ωB97M-V/SMD//B3LYP-D4 with 12 explicit outer waters predicts that the water-solvated [Mg(C₂H₄NO₂)(OH)(H₂O)₃] complex (octahedral, singlet, ligand bound by 1 amine N and 1 carboxyl O; ligand, in any protonation state: glycinate) has a net intrinsic atomic orbital charge of the outer-sphere water molecules of -0.10 e.
ωB97M-V/SMD//B3LYP-D4 with 12 explicit outer waters predicts that the monoanion [Si(C₉H₆NO)(OH)₄]⁻ in water solution (trigonal bipyramidal, singlet, ligand bound by 1 phenolic O; ligand, in any protonation state: 8-hydroxyquinolinate) has a net intrinsic atomic orbital charge of the outer-sphere water molecules of -0.35 e.
ωB97M-V/SMD//B3LYP-D4 with 12 explicit outer waters predicts that aqueous [Ba(OH)(H2O)7]⁺ (dodecahedral, singlet) has a net intrinsic atomic orbital charge of the outer-sphere water molecules of 0.32 e.
ωB97M-V/SMD//B3LYP-D4 with 12 explicit outer waters predicts that the water-solvated [Ba(C₆H₆O₇)(H₂O)₈] complex (bicapped square antiprismatic, singlet, ligand bound by 1 alcohol OH and 1 carboxyl O, protonated at carboxyl O and coordinated alcohol O; ligand, in any protonation state: citrate) has a net intrinsic atomic orbital charge of the outer-sphere water molecules of -0.02 e.
ωB97M-V/SMD//B3LYP-D4 with 12 explicit outer waters predicts that the water-solvated [Sr(C₄H₄O₆)(H₂O)₆] complex (dodecahedral, singlet, ligand bound by 2 carboxyl O, protonated at alcohol O ×2; ligand, in any protonation state: L-tartrate) has a net intrinsic atomic orbital charge of the outer-sphere water molecules of 0.12 e.
ωB97M-V/SMD//B3LYP-D4 with 12 explicit outer waters gives the Zn(C₁₀H₁₂N₂O₈)(OH)³⁻ ion in water solution (octahedral, singlet, ligand bound by 2 amine N and 3 carboxyl O; ligand, in any protonation state: ethylenediaminetetraacetate) a net intrinsic atomic orbital charge of the outer-sphere water molecules of -0.89 e.
ωB97M-V/SMD//B3LYP-D4 with 12 explicit outer waters predicts that the Ce(C₃H₂O₄)₃(H₂O)₂³⁻ ion in water solution (square antiprismatic, doublet, ligand bound by 6 carboxyl O; ligand, in any protonation state: malonate) has a net intrinsic atomic orbital charge of the outer-sphere water molecules of -0.67 e.
ωB97M-V/SMD//B3LYP-D4 with 12 explicit outer waters predicts that the monoanion [TeOF(OH)₂]⁻ in water solution (singlet, see-saw structure) (remark: a species may have a lower form) has a net intrinsic atomic orbital charge of the outer-sphere water molecules of -0.39 e.
ωB97M-V/SMD//B3LYP-D4 with 12 explicit outer waters predicts that aqueous [TiCl4(H2O)2]⁻ (octahedral, doublet) has a net intrinsic atomic orbital charge of the outer-sphere water molecules of 0.06 e.
ωB97M-V/SMD//B3LYP-D4 with 12 explicit outer waters predicts that the aqueous species Ir(C₂H₇NO)(H₂O)₄³⁺ (octahedral, singlet, ligand bound by 1 alcohol OH and 1 amine N, protonated at coordinated alcohol O; ligand, in any protonation state: ethanolamine) has a net intrinsic atomic orbital charge of the outer-sphere water molecules of 0.82 e.
ωB97M-V/SMD//B3LYP-D4 with 12 explicit outer waters predicts that the water-solvated [Fe(H₃SiO₄)₂(H₂O)₄] complex (octahedral, quintet, ligand bound by 2 O, protonated at O ×6; ligand, in any protonation state: silicate) has a net intrinsic atomic orbital charge of the outer-sphere water molecules of 0.08 e.
ωB97M-V/SMD//B3LYP-D4 with 12 explicit outer waters gives the [Fe(C₅H₇O₂)₂(H₂O)₂]⁺ cation in water (octahedral, sextet, ligand bound by 4 carbonyl O; ligand, in any protonation state: acetylacetonate) a net intrinsic atomic orbital charge of the outer-sphere water molecules of 0.15 e.
ωB97M-V/SMD//B3LYP-D4 with 12 explicit outer waters gives the water-solvated [Hg(NO₃)(OH)(H₂O)₃] complex (square pyramidal, singlet, ligand bound by 1 O; ligand, in any protonation state: nitrate) a net intrinsic atomic orbital charge of the outer-sphere water molecules of 0.02 e.
ωB97M-V/SMD//B3LYP-D4 with 12 explicit outer waters gives the water-solvated [Fe(C₁₀H₁₃N₂O₈)(H₂O)] complex (pentagonal bipyramidal, sextet, ligand bound by 2 amine N and 4 carboxyl O, protonated at carboxyl O; ligand, in any protonation state: ethylenediaminetetraacetate) a net intrinsic atomic orbital charge of the outer-sphere water molecules of -0.09 e.
ωB97M-V/SMD//B3LYP-D4 with 12 explicit outer waters gives the monoanion [SiO(C₆H₅O)(OH)₂]⁻ in water solution (tetrahedral, singlet, ligand bound by 1 phenolic O; ligand, in any protonation state: phenolate) a net intrinsic atomic orbital charge of the outer-sphere water molecules of -0.23 e.
ωB97M-V/SMD//B3LYP-D4 with 12 explicit outer waters predicts that PtCl₂(OH)₂²⁻ (aq) (square planar, S = 0) has a net intrinsic atomic orbital charge of the outer-sphere water molecules of -0.56 e.
ωB97M-V/SMD//B3LYP-D4 with 12 explicit outer waters predicts that aqueous [WO2(C6H4O2)2]²⁻ (octahedral, singlet, ligand bound by 4 phenolic O; ligand, in any protonation state: catecholate) has a net intrinsic atomic orbital charge of the outer-sphere water molecules of -0.50 e.